Calculated properties

Crystal, System, Method, Remark, Result
β-Si3N4, "Mg(Si)-O(N) pair, charge +1, spin 1, on the N site with 3 Si at a mean 1.74 Å, about C1 symmetry, nucleus: N with 3 Si at 1.74 to 1.77 Å, 2.84 Å from the atom with the most spin", r2SCAN on HSE06 geometries, in a test radical the isotropic part was over 25% off the all-electron value, isotropic ¹⁴N hyperfine coupling a 4.68 MHz; axial ¹⁴N hyperfine coupling b (A∥ = a + 2b) 3.17 MHz
GaN (gallium nitride), "point defect N(Ga), charge -1, spin 1/2, about Cs symmetry, nucleus: N with 2 N at 1.46 Å, part of the defect and with the most spin", PBEsol on HSE06 geometries, -, isotropic ¹⁴N hyperfine coupling a 30.1 MHz; axial ¹⁴N hyperfine coupling b (A∥ = a + 2b) 34.0 MHz; quadrupole coupling eQVzz/h of ¹⁴N 4.41 MHz; net spin on the atom (in its Voronoi cell) 0.597 electrons
sinoite (Si2N2O), "Vac(O)-Vac(Si) pair, charge -3, spin 1/2, about C1 symmetry, nucleus: N with 2 Si at 1.61 to 1.62 Å, 3.77 Å from the atom with the most spin", HSE06 hybrid DFT, -, isotropic ¹⁴N hyperfine coupling a 3.92 MHz; axial ¹⁴N hyperfine coupling b (A∥ = a + 2b) 0.47 MHz; quadrupole coupling eQVzz/h of ¹⁴N -1.13 MHz; field-gradient asymmetry η 0.87; net spin on the atom (in its Voronoi cell) 0.014 electrons; net s spin on the atom (in its PAW sphere) 0.001 electrons
AlN (aluminum nitride), "B(Al)-Vac(Al) pair, charge 0, spin 3/2, about C1 symmetry, nucleus: N with 3 Al at 1.86 to 1.88 Å, 3.76 Å from the atom with the most spin", DD-PBE0 on HSE06 geometries, -, isotropic ¹⁴N hyperfine coupling a 10.0 MHz; axial ¹⁴N hyperfine coupling b (A∥ = a + 2b) 10.5 MHz; quadrupole coupling eQVzz/h of ¹⁴N 4.57 MHz; net spin on the atom (in its Voronoi cell) 0.683 electrons